DFT results

gas-phase dissociative electron attachment e⁻ + ZrMeCl3 → ZrCl3⁻ + CH3 by r2SCAN-D4//ωB97X-D3(BJ) (remark: not checked against measurements; a ground state's spin is unsure) -> thermochemical threshold energy at 0 K 1.56 eV
gaseous GaCl(OEt)⁺, singlet, cation of: chloro(ethoxo)gallium by ωB97X-D3(BJ) -> zero-point energy 1.957 eV
gaseous Ir(thd), name: (2,2,6,6-tetramethyl-3,5-heptanedionato)iridium by PBE0-D3(BJ)//ωB97X-D3(BJ) (remark: not checked against measurements; a ground state's spin is unsure) -> adiabatic electron affinity 0.64 eV
4H-SiC (P63mc) with As on 1.56% of the Si sites (7.6×10²⁰ cm⁻³), periodic array of neutral dopants, site beside 4 C (quasi-cubic), at the undoped r2SCAN lattice, site symmetry 3m, no spin-orbit coupling by LAK on r2SCAN geometries (remark: the same calculation in HSE06 missed its lab check; another form is close in energy, and other methods may prefer it) -> calculated change in the band gap (undoped host with as many electrons in jellium) -0.019 eV, optical effective mass (undoped host with as many electrons in jellium) 0.432 m_e, unscreened plasma energy (undoped host with as many electrons in jellium) 1.55 eV
Cu in place of one Si atom 4.4 Å below the Si-terminated tetragonal WSi2(112) surface by BEEF-vdW on rescaled rev-vdW-DF2 geometries (remark: the same calculation in rev-vdW-DF2 missed its lab check on pure metals) -> substitution energy (Cu taken from solid Cu, Si returned to solid Si) 1.60 eV
amorphous In-Ga-Zn oxide (In:Ga:Zn = 1:3:2), O atom (of a hydroxyl; neighbours Ga at 1.86 Å (which has 4 O), In at 2.13 Å (5 O); H at 0.973 Å; 0.97 Å from the defect) at interstitial H (charge +1; as a hydroxyl; nearest metals Ga at 2.3 Å, Zn at 2.7 Å, In at 2.7 Å, Ga at 2.9 Å and In at 2.9 Å), 1 eV broadening, energy scale calibrated to ZnO's measured peak by r2SCAN with half a core hole (remark: such values missed their lab check; a learned potential made the glass) -> onset of the O K-edge absorption (where the cross-section reaches 0.25 Mb) 534.44 eV, centroid of the O K-edge absorption (over 528 to 548 eV) 540.15 eV, peak energy of the O K-edge absorption (1st of 2 peaks) 538.1 eV, peak energy of the O K-edge absorption (2nd of 2 peaks) 547.0 eV
an O vacancy holding one H in amorphous In-Sn-Zn oxide (In:Sn:Zn = 3:1:2), mean over sites by HSE06 (relaxed in HSE06) (remark: a learned potential made the glass; not checked against measurements) -> reaction energy per H of filling the vacancy from H2 gas (negative if favourable) (charge 0 when empty and +1 when filled, Fermi level at the conduction band minimum) -0.55 eV
the reaction Ru(acac)(CO)* → Ru(acac)* + CO* on Ru(10-11), acac: acetylacetonate by rev-vdW-DF2 (remark: this method missed its lab check) -> activation barrier from the adsorbed reactant 0.50 eV
the reaction Co(CO)* → Co* + CO* on Si-terminated CoSi2(111) precovered with 16.1 Si per nm², 1.12 nm² cell by harmonic transition-state theory on rev-vdW-DF2 (remark: this method missed its lab check on clean surfaces' barriers; the saddle has no imaginary mode on a rigid slab) -> log10 of the forward rate constant in s⁻¹ (200 °C) -5.7, log10 of the forward rate constant in s⁻¹ (300 °C) -2.5, log10 of the forward rate constant in s⁻¹ (400 °C) -0.2, log10 of the backward rate constant in s⁻¹ (300 °C, per site at unit coverages) 12.5
alpha-quartz SiO2, P dopant on an O site, in the growth that favours it most, with chemical potentials relative to the elements of -0.11 eV for P and -4.41 eV for O by r2SCAN with HSE06 band edges (remark: not converged with the cell's size; not checked against measurements) -> formation energy with Fermi level at valence band top (charge +1) 0.43 eV, formation energy with Fermi level at valence band top (charge 0) 2.54 eV, formation energy with Fermi level at valence band top (charge -1) 7.51 eV, formation energy with Fermi level in mid gap 2.54 eV
cobalt-containing Σ = 5 (001) twist boundary in face-centred cubic Rh, substituting for Rh, 2.77 solute atoms per nm² by r2SCAN -> shortest Co-Rh distance 2.62 Å, Bader charge of the Co solute 0.48 e, expansion normal to the boundary, relative to the clean one -0.05 Å, magnetic moment of the Co solute 2.14 μB
HfO2 on Al2O3 (both amorphous), O atom (bonded to 2 Al at 1.85 to 2.04 Å and 1 Hf at 2.19 Å; 2.3 Å from the defect's centre; 1.2 Å into the amorphous Al2O3 from the interface) at an O vacancy (charge +2; 0.5 Å into the amorphous Al2O3 from the interface) in a stack by r2SCAN ΔSCF on HSE06 geometries (remark: atoms' shifts narrowly missed their lab check; one small model of the interface; includes a wider rearrangement of the stack) -> core-level O 1s binding-energy shift (relative to the same atom without the defect) 1.49 eV
gaseous Ge(OEt)3, name: triethoxogermanium by binary-encounter-Bethe (BEB) theory on Hartree-Fock orbitals with an ωB97M-V threshold (remark: not checked against measurements) -> total electron-impact ionization cross section at 70 eV 22.7 Å², total electron-impact ionization cross section at 100 eV 22.6 Å², total electron-impact ionization cross section at 200 eV 18.5 Å², total electron-impact ionization cross section at 500 eV 11.0 Å², total electron-impact ionization cross section at 1000 eV 6.74 Å²
Ge_S defect in a free-standing 2H-MoS2 monolayer by HSE06 (remark: a lower bound, as the guest's own compounds aren't counted; not checked against measurements) -> formation energy when neutral (Mo-rich, with Ge from diamond-structure Ge) 1.90 eV, formation energy when neutral (S-rich, with Ge from diamond-structure Ge) 3.36 eV
an adatom of Au on free-standing monolayer 1T-SnS2 by r2SCAN+rVV10 -> most stable charge with Fermi level in mid gap 1 e
C54 TiSi2 [Fddd], with a the shortest axis and c the longest by PBEsol (remark: not checked against measurements) -> Fermi surface area summed over both spins 25.2 Å⁻², mean Fermi velocity 6.56 ×10⁵ m/s, density of states at the Fermi level 0.376 states/(eV atom)
Ga_In with added H near the a-HfO2/a-In2O3 interface, 3.1 Å into the amorphous In2O3 from interface 1 by TASK (remark: one site in one model; shallow levels aren't counted) -> stable charge with the Fermi level at the VBM of amorphous In2O3 3 e, stable charge with the Fermi level at the CBM of amorphous In2O3 1 e
monoclinic Ga2O3, F interstitial, charge -1, no free-carrier scattering, 1e20 defects/cm³ by HSE06 (partly with r2SCAN force constants) + T-matrix and Boltzmann transport (remark: the same calculation in r2SCAN missed its lab check on dopants that give free carriers; the defect's scattering is probably a little low; the longest shear waves are probably too slow) -> mean phonon-defect scattering rate from the force-constant change alone (1 THz) 0.24 ns⁻¹
the gas-phase reaction Mo(iPr)F5 → MoF5 + iPr by PBE0-D3(BJ) -> bond dissociation enthalpy at 298 K 100.3 kJ/mol, reaction entropy at 298 K and 1 bar 206 J/(mol K)
HfF4(100) with an extra HfF4 formula unit, reaction Hf* + 4 F* + TMEDA(g) → HfF4(TMEDA)(g) (TMEDA = tetramethylethylenediamine) at the added Hf atom (originally bonded to 6 F), 1.52 nm² cell by RPBE//r2SCAN+rVV10 (remark: not checked against measurements) -> overall reaction energy per atom removed -1.11 eV
α-AlF3(01-12) with one added AlF3 unit, reaction AlCl* + 2 F* → AlF2Cl(g) at the added Al atom (originally bonded to 5 F), 1.92 nm² cell by r2SCAN+rVV10 (remark: not checked against measurements) -> desorption energy of the etch product 3.41 eV
the reaction SiH3OH* → SiH3* + OH* on Mo(110) by RPBE//rev-vdW-DF2 (remark: not checked against measurements) -> reaction energy (each species adsorbed separately) -0.07 eV
fragmentation of an isolated Si(O)H(OH) molecule into Si(O)H⁻ and OH upon electron attachment by r2SCAN-D4//ωB97X-D3(BJ) (remark: not checked against measurements) -> thermochemical threshold energy at 0 K 3.40 eV
an O vacancy in amorphous Ga-Zn oxide (Ga:Zn = 1:1), 162-atom sample no. 8 by HSE06 + transition-state theory with r2SCAN prefactors (remark: a learned potential made the glass; not checked against measurements) -> log10 of the defect's diffusivity in cm²/s (at 100 °C, Fermi level at the conduction band minimum, with trapping at charge 0) -30.3, log10 of the defect's diffusivity in cm²/s (at 200 °C, Fermi level at the conduction band minimum, with trapping at charge 0) -23.8, log10 of the defect's diffusivity in cm²/s (at 300 °C, Fermi level at the conduction band minimum, with trapping at charge 0) -19.6, log10 of the defect's diffusivity in cm²/s (at 400 °C, Fermi level at the conduction band minimum, with trapping at charge 0) -16.7
wz-Ga0.75Sc0.25N with a cation-site In concentration of 8.33%, stress-free, one quasi-random Ga32Sc12In4N48 cell, single domain by LDA (remark: the same calculation in r2SCAN+rVV10 missed its lab check) -> piezoelectric constant d33 10.0 pm/V, piezoelectric constant d31 -4.1 pm/V, piezoelectric constant d15 -4.1 pm/V, piezoelectric constant d33,f of a clamped film (along c) 6.12 pm/V
the reaction acac* + O* → CH3C(O)CHC(CH2)O* + OH* on Co(0001), acac: acetylacetonate by r2SCAN+rVV10//rev-vdW-DF2 (remark: the same calculation in rev-vdW-DF2 missed its lab check; the barrier may be too low, as DFT didn't follow the whole path) -> activation barrier from the separately adsorbed reactants 1.05 eV
amorphous gallium zinc oxide (Ga:Zn = 1:2 in atomic ratio) with interstitial hydrogen, mean over 3 sites with 1 Ga around the site, Fermi level at the conduction band minimum, against ½H2 by HSE06 (remark: a learned potential made the glass; not checked against measurements) -> formation energy (charge -1, counting only the hydride at -1) 0.51 eV
solid Ti(C8H14NO2)2(OiPr)2 (C8H14NO2 has SMILES CCN(CC)C(=O)C=C(C)[O-]), molecular crystal, space group P21/c, 4 formula units per primitive cell, hypothetical packing copied from the Zr analogue by rev-vdW-DF2 -> mean Ti-O bond length 1.975 Å, shortest intermolecular C-H contact 2.75 Å, shortest intermolecular H-H contact 2.22 Å, shortest intermolecular O-H contact 2.54 Å, shortest intermolecular Ti-C contact 4.13 Å
amorphous InGaZnO4 with 6.9 OH per nm², Cl atom (in Cl3Hf; bonded to Hf; one of 2 alike) of the adsorbed product of the step O-H* + HfCl4 → O-HfCl3* + HCl, coverage 0.86 per nm² by HSE06 ΔSCF on r2SCAN+rVV10 geometries (remark: not checked against measurements; one small patch, and a learned potential made the glass; the surface is metastable, as it has a lower form; the product may have lower forms) -> core-level Cl 2p3/2 binding-energy shift (relative to Cl bonded to Hf in gaseous HfCl4) -2.09 eV
fcc Ir asymmetric 52.2° Σ75 GB (3 -4 0)/(2 -11 10) with O segregation, lowest arrangement found, 1.8 solute atoms per nm² by r2SCAN + Landauer transport (remark: this method missed its lab check on pure metals' clean boundaries; the solute changed the boundary's structure) -> specific resistance added to the clean boundary's 0.066 fΩ m², specific resistance 0.653 fΩ m², mean electron reflection probability (incident from the (3 -4 0) grain) 57.3 %, mean electron reflection probability (incident from the (2 -11 10) grain) 56.6 %, Landauer conductance per area 0.8717 ×10¹⁵ S/m²
unimolecular decomposition of isolated Te(SH)⁺ to SH and Te⁺ by ωB97M-V//ωB97X-D3(BJ) (remark: not checked against measurements; a ground state's spin is unsure) -> dissociation energy at 0 K 2.72 eV
F-doped silicon oxide (SiOF) with 7 at.% F (amorphous Si36F8O68 model), reaction Si-F + HF → Si-F + HF of one molecule with one Si-F bond, at one 1.58 Å bond picked as typical, with the attacked Si bonded to F at 1.58, O at 1.60, O at 1.60 and O at 1.61 Å, and the leaving F to 1 Si by PBE0-D3(BJ) on r2SCAN+rVV10 geometries (remark: not checked against measurements; the glass is a bond-switching model) -> energy of the molecule beside the bond before it reacts (relative to the free gas and the empty glass) -0.27 eV